crystal	space group	system	functional	remark	result
tetragonal ZrO$_2$	-	interstitial Ti atom ($\mathrm{Ti_{i}}$)	r²SCAN with HSE06 band edges	a lower state may be missing; less sure for a partly filled d or f shell; a charge may not be stable; the host's gap may be too narrow	charge-state transition level (+/2+) referenced to the VBM 4.04 eV; charge-state transition level (+/2+) under the CBM 1.67 eV; charge-state transition level (0/+) referenced to the VBM 4.22 eV; charge-state transition level (0/+) under the CBM 1.49 eV
CO adlayer on the Al-terminated Al$_3$Ta (110) facet	-	cell cross-section 1.4 nm^2	r²SCAN+rVV10//rev-vdW-DF2	not checked against measurements; at best metastable in rev-vdW-DF2	integral adsorption energy per adsorbate at 13.6 nm⁻² (negative if bound) -0.66 eV
La(NH$_3$)(OH)(H$_2$O)$_7$²⁺ (aq)	-	tricapped trigonal prismatic, singlet	ωB97M-V/SMD//B3LYP-D4 with 12 explicit outer waters	-	sum of IAO charges on the outer-shell water molecules 0.30 e
a-InGaZnO$_4$ (cooling rate 270 K/ps)	-	O atom (bonded to 3 In; 3.69 Å from the defect) at an O vacancy holding one H (charge -1; as H on metal; the missing O was bonded to 1 In, 1 Ga and 2 Zn; nearest metals Zn at 1.7 Å, Zn at 1.8 Å, Ga at 1.8 Å, In at 2.6 Å and Zn at 3.3 Å)	LAK on r²SCAN geometries	such values missed their lab check; a learned potential made the glass; it may ionize in a larger cell; metals trap two of the electrons, and in HSE06 such forms are almost never as stable as charge +1	oxygen-17 quadrupolar coupling C_Q 4.33 MHz
Co(CO)$_3$(NO) on Si(100)-(2×1) bearing an OH–H pair on every dimer in the same-side (non-alternating) arrangement along the row	-	molecular adsorption, coverage 0.85 nm⁻²	RPBE-D3//r²SCAN+rVV10	not checked against measurements; at best metastable, as a reacted form is lower in r2SCAN+rVV10	adsorption energy (negative if bound) -0.38 eV
model SiOCH: methylated a-SiO$_2$, 2.8 Si-CH$_3$ nm⁻², 1.4 OH nm⁻²	-	reaction [C4H12NSi]* + Ru(PhEt)(Et-chd) → [C4H12NSi]Ru(PhEt)* + Et-chd (Ru(PhEt)(Et-chd) = (1-ethyl-1,4-cyclohexadiene)(ethylbenzene)ruthenium) at a full inhibitor layer of bis(dimethylamino)dimethylsilane (bound by SiMe2(NMe2)2 + H* → SiC4H12N* + C2H7N; 0.7 per nm²), simulation cell cross-section 1.45 nm²	ωB97M-V//r²SCAN+rVV10	not checked against measurements; one patch of a glass that a learned potential made; other bonds change too; the slab may have a lower form	net reaction energy with reactants and products at infinite separation 1.73 eV
an isolated pair of neutral Cu and Pt atoms	-	lowest electronic state found, relative to the separate atoms	scalar-relativistic CCSD(T)	not checked against measurements; lacks spin-orbit coupling, which matters here; less sure, as one determinant describes the pair poorly	interaction potential at an internuclear distance of 1.3 Å 38.94 eV; interaction potential at an internuclear distance of 1.4 Å 23.58 eV
the gas-phase ion-pair formation e⁻ + YI2 → YI⁺ + I⁻ + e⁻	-	-	ωB97M-V//ωB97X-D3(BJ)	not checked against measurements	0 K thermochemical limit for the reaction 6.98 eV
tetragonal P42/nmc HfO$_2$ with Ce substituting 6.25% of the cations	-	lattice-matched to the polar phase's (111) plane under -3% biaxial strain, own minimum-energy orientation, cation disorder from a single Hf$_{30}$Ce$_2$O$_{64}$ SQS	DFT-r2SCAN	not checked against measurements; the tetragonal cell is distorted, and is tetragonal only on average	ε$_∞$ (mean) 4.73
Cl_Ni substitutional defect 4.4 Å beneath the Ni-terminated (100) surface of δ-Ni$_2$Si	-	shortest axis b, longest axis c	r²SCAN+rVV10 on rescaled rev-vdW-DF2 geometries	the same calculation in rev-vdW-DF2 missed its lab check on pure metals; the clean slab may be magnetic; metastable, as a structure with a displaced host atom lies lower	energy to replace nickel with chlorine, using ferromagnetic solid nickel and gas-phase HCl minus ½ H$_2$ as reservoirs 5.48 eV
gas-phase dissociation Si(NHtBu)2 → Si(NHtBu) + NHtBu	-	-	PBE0-D3(BJ)//ωB97X-D3(BJ)	not checked against measurements	BDE at 0 K 3.81 eV
NbP	I4$_1$md, tetragonal	freestanding 1.17-nm-thick (100)-oriented thin film, 7 monolayers, 300 K, transport along [001]	PBEsol + non-self-consistent spin-orbit coupling on rescaled r²SCAN geometries	not checked against measurements; functionals differ widely on its moments; very sensitive to the Fermi level	ballistic-limit G/W (chemical potential shift Δμ = -0.2 eV) 2.55 G₀/nm; ballistic-limit G/W (chemical potential shift Δμ = -0.1 eV) 2.24 G₀/nm; ballistic-limit G/W (chemical potential shift Δμ = +0.1 eV) 1.98 G₀/nm; ballistic-limit G/W (chemical potential shift Δμ = +0.2 eV) 2.66 G₀/nm
Os$_2$Al$_3$	I4/mmm, tetragonal	randomly distributed Os vacancies, 15% of Os sites, equivalent to 6.0 per 100 total lattice sites	DFT-PBEsol	-	r.m.s. atomic displacement √⟨u²⟩ relative to the lattice sites 0.11 Å; largest principal strain against the perfect crystal at equal volume (in any cell, uncertain by up to 2 points) 0.8 %
amorphous indium gallium zinc oxide with an atomic ratio of In:Ga:Zn = 4:2:3	-	In atom (neighbours O at 2.14, 2.16, 2.16, 2.27 and 2.34 Å; H at 1.99 Å; nearest metal Ga at 3.12 Å; 1.99 Å from the defect) at an O vacancy holding one H (charge +1; as H on metal; the missing O was bonded to 3 In; nearest metals In at 2.1 Å, In at 2.2 Å, In at 2.4 Å, In at 3.1 Å and In at 3.2 Å)	DFT-r2SCAN	not checked against measurements; a learned potential made the glass; without the cell's charged background, about 0.2 eV higher per unit of positive charge; with the core hole its sign may differ	initial-state In 1s core-level shift (CLS) from the mean In binding energy in the defect-free film 0.46 eV; initial-state In 1s core-level shift (CLS) from the same atom's binding energy in the pristine structure 0.43 eV
bare Ru(0001)	-	reaction RuCp2 → C10H9Ru* + H* (by C-H scission; RuCp2 = bis(cyclopentadienyl)ruthenium) at a full inhibitor layer of butylphosphonic acid (bound by BuPO3H2 → PC4H10O3* + ½ H2; 5.7 per nm²), 1.57 nm² cell	r²SCAN+rVV10	not checked against measurements; a structure isn't fully relaxed; an inhibitor lifts off the surface, over an unknown barrier; from a constrained structure, not a true saddle; includes a rearrangement of the surface; the inhibitors move aside, over an unknown barrier; the reference layer relaxed to a lower form	ΔE$_{TS}$ (vs. separated reactants) 4.63 eV; activation barrier from the adsorbed state 5.19 eV; transition-state energy difference between the inhibited and uninhibited surfaces (inhibited − uninhibited, each at its best site) 6.71 eV
gas-phase ion-pair formation e⁻ + Ir(allyl)(CO)2 → Ir(allyl)(CO)⁻ + CO⁺ + e⁻	-	-	B2GP-PLYP-D3(BJ)//ωB97X-D3(BJ)	not checked against measurements	0 K thermochemical limit for the reaction 15.39 eV